Computed values

monoclinic K₃SmAs₂S₈ (C2/c) / HSEsol / lattice constant a: 10.336 Å / lattice constant b: 18.930 Å / lattice constant c: 8.885 Å / cell angle β: 117.50 degrees